Benchmark for alpha-NaOH (Cmcm)

Cohesive energy: calculated: r²SCAN+rVV10 3.56 eV/atom; DFT (PBE) 3.48 eV/atom; r2SCAN meta-GGA 3.52 eV/atom | measured: 999.75 kJ/mol, or 3.4539 eV per atom (enthalpy of atomisation at 298 K)
Formation energy: calculated: DFT (PBEsol) -1.37 eV/atom; r²SCAN+D4 -1.479 eV/atom; r2SCAN meta-GGA -1.432 eV/atom; DFT (PBE) -1.318 eV/atom; rev-vdW-DF2 -1.387 eV/atom; PBEsol+D3 -1.478 eV/atom; r²SCAN+D3 -1.473 eV/atom; r²SCAN+rVV10 -1.459 eV/atom; SevenNet-0 (machine-learned potential) -1.364 eV/atom; PBE0 -1.362 eV/atom; PBE+D3 -1.452 eV/atom; HSE06+D3 -1.439 eV/atom | measured: -425.8 kJ/mol, or -1.471 eV/atom (formation enthalpy, 298 K)
Density: calculated: r²SCAN+D3 2.19 g/cm³; DFT (PBE) 1.97 g/cm³; r2SCAN meta-GGA 2.11 g/cm³; rev-vdW-DF2 2.05 g/cm³; PBE0 2.01 g/cm³; HSE06+D3 2.24 g/cm³; r²SCAN+rVV10 2.17 g/cm³; DFT (PBEsol) 2.112 g/cm³ | measured: 2.03 g/cm³